First-principles data

Compound	Space group	Theory	Result
monoclinic K2 S3 Ti1	C2/c	GGA-PBE	formation energy per atom -1.4 eV/atom
triclinic Ca4 Mn4 O11 Sc1	P1	r2SCAN+U	maximum local moment m_max 4.21 μB; magnetic polarization J 0.00 T; ferromagnetic stabilization energy relative to the lowest competing magnetic order -4 meV per magnetic atom
PdPtI4	C2221	HSE06+D3	calculated smallest valence-to-conduction band separation at the same k-point 1.37 eV; bandgap calculated with spin–orbit coupling (SOC) 0.91 eV; ρ 7.33 g/cm3; energy above the convex hull of competing phases 53 meV per atom
cubic Rh1 Sn1	Pm-3m	GGA-PBE	net magnetization 0.0 μB per atom